We ran r2SCAN+rVV10 on a gain peak (mostly the O-H stretch of OH bonded to Hf; the higher in wavenumber of 2 such) in the infrared difference spectrum (after less before, reacting groups only, field normal to the surface, 20 cm-1 line width) of the step O-Hf(NEtMe)(OH)2* + H2O → O-Hf(OH)3* + HNEtMe (earlier: Hf(NEtMe)4 binds at O-H and loses NEtMe as HNEtMe, then H2O replaces the grafted group's NEtMe with OH, releasing HNEtMe (twice)) on α-cristobalite SiO2(101) with 4.9 single silanols per nm² (1.6 nm² cell) (remark: not checked against measurements; the product may have lower forms) and found that its height-matched single-line IR intensity gained per simulation cell is 110 km/mol.
We ran PBEsol on HSE06 geometries on the Zr(Hf)–Si(Hf) center in monoclinic HfO2 (charge -1, spin 1/2, about C1 symmetry, nucleus: Zr with 7 O at 2.09 to 2.22 Å, part of the defect, 3.33 Å from the atom with the most spin) (remark: the isotropic part lacks core polarization) and found that its Zr-91 spin-dipolar hyperfine constant A_dip (A∥ = A_iso + 2A_dip) is 0.45 MHz.